First-principles data

Zr3Fe5Co3Al (space group R3m)
functional: r2SCAN
elongation of the crystal's equilibrium form: 1
flatness of the Wulff construction: 1.02
percentage area of the main crystallographic form in the equilibrium habit: 30 %
Wulff-shape surface energy Σγ_hkl A_hkl/ΣA_hkl: 2.30 J/m^2
formation energy of a 5 nm nanoparticle: 0.024 eV per atom
sphericity (Wulff construction): 0.98

Al2Te2S (space group Imm2)
functional: r2SCAN+rVV10
net spin moment: 0.0 μB per atom

AgBiS2 (space group Fd-3m)
functional: r2SCAN+rVV10
incompressibility: 72 GPa

3C-SiC (space group F-43m), face: (1 1 0), atoms: as cut
functional: a search for surface states (r2SCAN)
theoretical portion of the bandgap spanned by surface states: 1.42 eV
theoretical extent of occupied surface states into the band gap: 0.80 eV
theoretical energy depth to which empty surface states extend into the bandgap: 0.62 eV

La7YGa8O24 (space group R32)
functional: HSE06
formation energy: -2.8 eV per atom

AuP5O13 (space group P2_1), interstitial hydrogen
functional: the study of a defect (r2SCAN+rVV10, against HSE06's band edges)
mid-gap defect formation energy in the most favourable chemical-potential limit: 1.38 eV

NiCoN (space group P4/mmm)
functional: r2SCAN
formation energy: 0.1 eV per atom

AgPdF6 (space group P-1)
functional: r2SCAN
ρ: 5.13 g/cc
decomposition energy ΔEd (compound minus competing phases): -55 meV atom⁻¹
cohesive energy per atom: 2.95 eV per atom

CsNa2Th4Mg6P6N4F (space group I4/mmm)
functional: r2SCAN
formation energy: -1.4 eV per atom

chalcopyrite ZnSnAs2
functional: r2SCAN+rVV10
incompressibility: 65 GPa

monticellite (CaMgSiO4)
functional: PBE0
formation energy: -3.1 eV per atom
observed: formation enthalpy = -540.6 kcal/mol (monticellite, 298 K)

LuAuAl2 (space group P4/mmm)
functional: PBEsol
G: 62 GPa
E: 155 GPa

ZnPtTeO6 (space group P312)
functional: DD-r2SCANH with spin-orbit coupling
minimum direct energy gap less the fundamental gap with the dielectric-dependent hybrid DD-r²SCANH: 0.47 eV

Hf10Ta2Be4HgSi8Te4 (space group P2/m)
functional: r2SCAN+rVV10
theoretical band-gap energy: 0.0 eV

CsBiWO6 (space group Pnma)
functional: r2SCAN
G: 63 GPa
E: 154 GPa

Zn4S3Cl2 (space group Cmc21)
functional: r2SCAN+rVV10
atomic volume: 21 Å³/atom